Simulation summary

t-HfO<sub>2</sub> (100) slab in vacuum (P42/nmc, 16 cation layers), indices in the a, b, c = 3.6, 3.6, 5.2 Å setting, adsorbate-free
functional: r2SCAN+rVV10
remark: not checked against measurements
mean cation–O bond length for 3-coordinate O at the surface: 2.14 Å
average Bader charge on surface O atoms bonded to 3 cations: -1.31 e

t-ZrO<sub>2</sub> (100) slab in vacuum (P42/nmc, 4 cation layers), indices in the a, b, c = 3.6, 3.6, 5.2 Å setting, adsorbate-free
functional: r2SCAN+rVV10
remark: not checked against measurements; the film left that phase as it relaxed, and what it became depends on the search
mean cation–O bond length for 3-coordinate O at the surface: 2.15 Å
average Bader charge on surface O atoms bonded to 3 cations: -1.31 e

unsupported 8-cation-layer (011) slab cleaved from ferroelectric o-Hf<sub>0.5</sub>Zr<sub>0.5</sub>O<sub>2</sub> (Pca21), polar axis c, Hf and Zr in alternate planes, at -3% biaxial strain, with 1 × (OH⁻ added on the positive face and H⁺ added on the negative face) per 35 Å² cell
functional: r2SCAN+rVV10
remark: not checked against measurements
mean d(M–O_3c) at the P⁻ surface: 2.13 Å
mean Bader charge q<sub>B</sub> of oxygen with 3 cation neighbours at the negatively polarised face: -1.32 e
mean metal–OH distance for OH bonded to 2 metal atoms at the negative polar face: 2.24 Å
mean net charge from Bader analysis of OH with 2 cation neighbours on the polarisation's negative face: -0.72 e

free-standing SnO<sub>2</sub>(110) thin film (rutile, P42/mnm, 4 cation layers), (2×1) surface cell, 2 × (O → NH) substitution per face per 43 Å²
functional: r2SCAN+rVV10
remark: not checked against measurements
mean cation–O bond length for 3-coordinate O at the surface: 2.09 Å
average Bader charge on surface O atoms bonded to 3 cations: -1.29 e

unsupported ultrathin film of alpha-phase Ga<sub>2</sub>O<sub>3</sub> (corundum, R-3c) consisting of 6 cation layers parallel to (0001), indexed with a = 5.0 Å, b = 5.0 Å, c = 13.4 Å, coverage of 1 H<sub>2</sub>O per 22 Å² on each surface
functional: r2SCAN+rVV10
remark: not checked against measurements
mean cation–O bond length for 3-coordinate O at the surface: 1.89 Å
average Bader charge on surface O atoms bonded to 3 cations: -1.30 e
mean metal–ligand bond length of surface OH species attached to 1 metal centre: 1.79 Å
avg. OH Bader charge (at the surface, bound to 1 cation): -0.64 e
mean bond distance from surface OH to its 3 neighbouring cations: 2.05 Å
mean Bader charge of surface μ_3-OH: -0.65 e